Calculated properties

We ran RPBE on rescaled PBEsol geometries on I atom adsorption on the (111) surface of Cu (Fm-3m, no. 225) (close-packed A step (square microfacet), unreconstructed vicinal (557) surface, terrace width 12.4 Å, one I per 7.6 Å of step length) (remark: the same calculation in r2SCAN+rVV10 missed its lab check) and found that its step binding energy (most stable step site vs. most stable terrace site, positive if the step is favored) is 0.25 eV, its shift in step-edge energy per unit length for terrace-to-step transfer of iodine is -32 meV/Å, its log₁₀(θ_step/θ_terrace) for the most favorable step and terrace sites in the dilute Boltzmann limit at 25 °C is 4.2, its log₁₀(θ_step/θ_terrace) for the most favorable step and terrace sites in the dilute Boltzmann limit at 200 °C is 2.6 and its log₁₀(θ_step/θ_terrace) for the most favorable step and terrace sites in the dilute Boltzmann limit at 400 °C is 1.9.